Computed values

tetragonal ZnNiGeO4 in P4122
functional: r2SCAN+U
density: 6.06 g/cm3
ΔE vs. competing phases: -27 meV atom⁻¹